With LAK, we obtain for lithium-site strontium in LiZnSb (lithium zinc antimonide) in No. 59 (+0.5% biaxial strain in the (100) plane, 1/8 doping) a density of states N(E) averaged over approximately E_F ± 0.4 eV of 0.096 states/eV per atom. With PBEsol, we obtain for TaW3S6Te2 in No. 156 (remark: doubtful) a density of states N(E) averaged over approximately E_F ± 0.4 eV of 0.260 states/eV per atom. Calculations on neutral interstitial titanium in Ti8C5 in No. 166 (26-atom host supercell) with r2SCAN yield a density of states N(E) averaged over approximately E_F ± 0.4 eV of 0.490 states/eV per atom. Calculations on gallium-site lead in Ti2CGa MAX phase (with 12.5% lead) with r2SCAN yield a density of states N(E) averaged over approximately E_F ± 0.4 eV of 0.339 states/eV per atom.